First-principles data

HoNi2P2 (space group I4/mmm, #139) by r²SCAN → mean Bader basin volume (Ho) 14.4 Å³, mean Bader basin volume (Ni) 11.3 Å³, mean Bader basin volume (P) 15.9 Å³
LaNi4Cu8 (space group I4/mmm, #139) by r²SCAN → mean Bader basin volume (La) 19.1 Å³, mean Bader basin volume (Ni) 12.1 Å³, mean Bader basin volume (Cu) 12.5 Å³
Pd5Au6Bi (space group Immm, #71) by r²SCAN → mean Bader basin volume (Pd) 15.7 Å³, mean Bader basin volume (Au) 18.1 Å³, mean Bader basin volume (Bi) 18.6 Å³
Hf2ZrSi (space group Cmcm, #63) by r²SCAN → mean Bader basin volume (Hf) 19.7 Å³, mean Bader basin volume (Zr) 18.1 Å³, mean Bader basin volume (Si) 23.6 Å³
Y8NiGa2 (space group C2/m, #12) by r²SCAN → mean Bader basin volume (Y) 22.7 Å³, mean Bader basin volume (Ni) 35.9 Å³, mean Bader basin volume (Ga) 37.4 Å³
Er2Fe17C3 (space group R-3m, #166) by r²SCAN → mean Bader basin volume (Er) 14.6 Å³, mean Bader basin volume (Fe) 12.4 Å³, mean Bader basin volume (C) 10.6 Å³
C4H6CuN6S2 (space group P21/c, #14) by r2SCAN+rVV10 → mean Bader basin volume (Cu) 11.8 Å³, mean Bader basin volume (C) 8.0 Å³, mean Bader basin volume (N) 13.8 Å³, mean Bader basin volume (H) 4.1 Å³, mean Bader basin volume (S) 26.9 Å³
Nb2IrZn (space group Pmmm) by r²SCAN → mean Bader basin volume (Nb) 14.3 Å³, mean Bader basin volume (Ir) 20.2 Å³, mean Bader basin volume (Zn) 14.3 Å³
Sr4Au2O (space group I4/mmm, #139) by r²SCAN → mean Bader basin volume (Sr) 21.1 Å³, mean Bader basin volume (Au) 49.2 Å³, mean Bader basin volume (O) 17.0 Å³
Ba4TeAt4 (space group C2/m, #12) by r2SCAN+rVV10 → mean Bader basin volume (Ba) 31.6 Å³, mean Bader basin volume (Te) 55.1 Å³, mean Bader basin volume (At) 59.3 Å³
Zn3V4(PO4)6 (space group P-1, #2) by r2SCAN+U → mean Bader basin volume (Zn) 9.8 Å³, mean Bader basin volume (V) 8.1 Å³, mean Bader basin volume (P) 2.7 Å³, mean Bader basin volume (O) 13.6 Å³
MgHgS2 (space group R3m) by r²SCAN → mean Bader basin volume (Mg) 6.5 Å³, mean Bader basin volume (Hg) 24.9 Å³, mean Bader basin volume (S) 32.9 Å³
Mg4NbPt5 (space group P4/mmm, #123) by r²SCAN → mean Bader basin volume (Mg) 5.1 Å³, mean Bader basin volume (Nb) 13.1 Å³, mean Bader basin volume (Pt) 24.5 Å³
Cs2U2TiS6 (space group C2/m, #12) by r2SCAN+rVV10 → mean Bader basin volume (Cs) 36.6 Å³, mean Bader basin volume (U) 20.1 Å³, mean Bader basin volume (Ti) 10.6 Å³, mean Bader basin volume (S) 30.8 Å³
Cs2CdZnP2 (space group Ibam, #72) by r2SCAN+rVV10 → mean Bader basin volume (Cs) 35.7 Å³, mean Bader basin volume (Cd) 19.2 Å³, mean Bader basin volume (Zn) 14.3 Å³, mean Bader basin volume (P) 29.6 Å³
Ba3IrC4 (space group C2/m, #12) by r²SCAN → mean Bader basin volume (Ba) 26.9 Å³, mean Bader basin volume (Ir) 27.4 Å³, mean Bader basin volume (C) 16.8 Å³